Computed values

According to GGA-PBE, LaBiAl2O6 (I-42m) (remark: doubtful) has a direction-averaged hole mass m_h (harmonic mean) of 1.380 m_e.

According to PBEsol+U, MgCdZn2O4 (Pm) has a direction-averaged hole mass m_h (harmonic mean) of 0.570 m_e.

At the GGA-PBE level, the titanium ruthenium oxide TiRuO3 (R3c, #161) shows a direction-averaged hole mass m_h (harmonic mean) of 0.833 m_e.

At the rev-vdW-DF2 level, an isolated sheet of α-molybdic anhydride (2 monolayers) shows a direction-averaged hole mass m_h (harmonic mean) of 1.198 m_e.

According to GGA-PBE, the yttrium scandium aluminum nitride YSc2Al3N6 (Cm, #8) has a direction-averaged hole mass m_h (harmonic mean) of 0.733 m_e and an energy of mixing ΔE_mix (reference states: YSc5N6 and YAl5N6, both in space group C2/m) of 94.89 meV per atom.

At the DFT-LDA level, a sheet of MgGeSi2O6 (R3) (1 layer) (remark: doubtful) shows a direction-averaged hole mass m_h (harmonic mean) of 8.927 m_e.

At the PBE+D3(BJ) level, an isolated sheet of MoTe4Br (P-1, #2) (1 monolayer) (remark: doubtful) shows a direction-averaged hole mass m_h (harmonic mean) of 0.550 m_e.

At the GLLB-SC level, an isolated sheet of WS2 (tungsten(IV) sulfide) (P6_3/mmc, #194) (2 monolayers) shows a direction-averaged hole mass m_h (harmonic mean) of 0.878 m_e.

According to GGA-PBE, ordered ScTa0.5Nb0.5O4 (P1, #1) has a direction-averaged hole mass m_h (harmonic mean) of 2.467 m_e and an energy of mixing ΔE_mix (reference states: ScTaO4 and ScNbO4, both in space group Pc) of 0.475 meV per atom.

According to optB88-vdW, t-zirconium(IV) oxide (remark: doubtful) has a direction-averaged hole mass m_h (harmonic mean) of 1.470 m_e.

According to PBE+D3(BJ), an isolated sheet of ordered CdI1.5Cl0.5 (R-3m, #166) (1 monolayer) has a direction-averaged hole mass m_h (harmonic mean) of 0.579 m_e.

According to GGA-PBE, ordered AlTa0.25Nb0.75O4 (Immm, #71) has a direction-averaged hole mass m_h (harmonic mean) of 1.661 m_e.

According to GGA-PBE, Ta2NbVO10 (Pm) has a direction-averaged hole mass m_h (harmonic mean) of 2.415 m_e.

At the PBE+D3(BJ) level, a sheet of BiSbS2I2 (Pmn21) (1 layer) shows a direction-averaged hole mass m_h (harmonic mean) of 0.948 m_e.

According to DFT-LDA, ordered CdAl2Se3.5S0.5 (R3m, #160) has a direction-averaged hole mass m_h (harmonic mean) of 0.556 m_e and an energy of mixing ΔE_mix (reference states: CdAl2S4 and CdAl2Se4, both in space group I41/amd) of 6.034 meV per atom.

According to GGA-PBE, ordered Ba1.25Sr0.75ZnS3 (Pm, #6) has a direction-averaged hole mass m_h (harmonic mean) of 0.716 m_e and an energy of mixing ΔE_mix (reference states: Sr2ZnS3 and Ba2ZnS3, both in space group Pnma) of 2.439 meV per atom.

At the GGA-PBEsol level, SnSiGeN4 (P2_1/m, #11) (remark: doubtful) shows a direction-averaged hole mass m_h (harmonic mean) of 1.759 m_e.

According to PBE+D3(BJ), ordered Bi2Zn0.5Cd0.5S4 (I-4, #82) has a direction-averaged hole mass m_h (harmonic mean) of 1.298 m_e.

At the GGA-PBEsol level, the lanthanum lutetium zirconium oxide La3LuZr4O14 (R-3m, #166) (remark: doubtful) shows a direction-averaged hole mass m_h (harmonic mean) of 0.873 m_e.

According to DFT-LDA, a sheet of HfPtS2Se2 (Pm) (2 layers) (remark: doubtful: the gap is so narrow that the bands may be inverted) has a direction-averaged hole mass m_h (harmonic mean) of 0.286 m_e.

According to r2SCAN+D4, In4GaBP3As3 (Cm) has a direction-averaged hole mass m_h (harmonic mean) of 0.106 m_e.

According to GGA-PBE, Al3InGaP3As2 (Pm) has a direction-averaged hole mass m_h (harmonic mean) of 0.298 m_e.

At the r²SCAN level, the hafnium titanium tin oxide Hf2TiSnO8 (Immm, #71) shows a direction-averaged hole mass m_h (harmonic mean) of 1.848 m_e.

At the GGA-PBEsol level, Li4Ta3NbO12 (R3) (remark: doubtful) shows a direction-averaged hole mass m_h (harmonic mean) of 3.856 m_e.

According to GGA-PBE, ordered YSc1.5In1.5N4 (Cmm2, #35) has a direction-averaged hole mass m_h (harmonic mean) of 0.492 m_e, a VRH shear modulus G of 104.5 GPa and a VRH-averaged elastic modulus E of 259.5 GPa.

According to PBE+D3(BJ), Sn3ZrHfS5Se5 (P3m1, #156) has a direction-averaged hole mass m_h (harmonic mean) of 0.337 m_e and an energy of mixing ΔE_mix (reference states: Zr2Sn3S5Se5 and Hf2Sn3S5Se5, both in space group P3m1) of 0.877 meV per atom.

At the GGA-PBE level, the lanthanum hafnium zirconium oxide La4HfZr2O12 (R-3, #148) shows a direction-averaged hole mass m_h (harmonic mean) of 1.116 m_e.

According to AM05, Tl3SbS4 (I-43m) has a direction-averaged hole mass m_h (harmonic mean) of 0.591 m_e.

According to GGA-PBEsol, ordered AlAs0.5Sb0.5 (Pmm2, #25) has a direction-averaged hole mass m_h (harmonic mean) of 0.288 m_e, a VRH shear modulus G of 33.27 GPa, a VRH-averaged elastic modulus E of 84.55 GPa, a ν_H of 0.271, a Vickers hardness (empirical model) of 5.025 GPa and a longitudinal wave speed c_L in a polycrystal of 5.137 km s⁻¹.

At the GGA-PBEsol level, an isolated sheet of ordered Zr0.5Ti0.5S3 shows a direction-averaged hole mass m_h (harmonic mean) of 0.425 m_e, an average in-plane Young's modulus of the sheet of 87.96 N/m and an enthalpy of mixing from the two-dimensional end members TiS3 and ZrS3 of the same structure type of 16.99 meV per atom.

At the r²SCAN level, SnGe4CSi14 (P1, #1) shows a direction-averaged hole mass m_h (harmonic mean) of 0.223 m_e and an energy of mixing ΔE_mix (reference states: Ge2CSi7 and SnGe2Si7, both in space group P1) of 6.261 meV per atom.

According to DFT-LDA, Ge8S4TeSe3 (Cm) has a direction-averaged hole mass m_h (harmonic mean) of 0.308 m_e.